compound  system  functional  remark  quadrupole coupling eQVzz/h of ⁶⁹Ga [MHz]  net spin on the atom (in its Voronoi cell) [electrons]
GaN  fluorine interstitial complexed with a gallium vacancy defect, charge +1, spin 3/2, about C3v symmetry, nucleus: Ga with 4 N at 1.93 to 1.94 Å, 1.93 Å from the atom with the most spin, mean of 3 alike  DD-PBE0 on HSE06 geometries  a state with opposed spins is lower; the ground state is unsure  11.0  -0.001